BaSrSiO4 (P21/m), neutral O vacancy (site 1 of 3), 28-atom cell, from the pure elements | r2SCAN+D4 | formation energy E$_{f}$ 6.23 eV